First-principles data

vdW-DF3-opt2 predicts that CaGeSe2 (space group Fd-3m, cubic) has a reciprocal of the direction-averaged inverse hole effective mass of 1.004 mₑ, an isotropic shear modulus μ (Hill approximation) of 35.70 GPa, a VRH-averaged elastic modulus E of 88.19 GPa, a second-order elastic constant C11 of 139.4 GPa and a second-order elastic constant C12 of 13.61 GPa. PBEsol predicts that MnGe2SSe2 (space group Imm2, orthorhombic) (remark: doubtful: the gap is so narrow that the bands may be inverted) has a reciprocal of the direction-averaged inverse hole effective mass of 0.090 mₑ. r2SCAN predicts that HgZnO2 (space group R-3m, rhombohedral) (-1.6% (10-10) biaxial strain) (remark: doubtful: a label or description may not fit the structure that was computed) has a reciprocal of the direction-averaged inverse hole effective mass of 1.145 mₑ, a strain energy Es of 3.298 meV/atom and a mean in-plane stress σ∥ (positive = tensile) of -2.677 GPa. LDA predicts that PbSbAsO6 (space group P312, trigonal) has a reciprocal of the direction-averaged inverse hole effective mass of 0.626 mₑ. LDA predicts that KLiZn3O4 (space group Cm, monoclinic) (+1% (001) biaxial strain) has a reciprocal of the direction-averaged inverse hole effective mass of 1.081 mₑ. rev-vdW-DF2 gives SbGa3Se6 (space group P2_1/m, monoclinic) (constrained to the SbAs3Se6 lattice) a reciprocal of the direction-averaged inverse hole effective mass of 0.730 mₑ. r²SCAN+rVV10 predicts that BaPbHf2O6 (space group Fm-3m, cubic) (remark: doubtful) has a reciprocal of the direction-averaged inverse hole effective mass of 1.543 mₑ. PBEsol gives ScInO3 (space group P2/m, monoclinic) (remark: doubtful) a reciprocal of the direction-averaged inverse hole effective mass of 2.268 mₑ.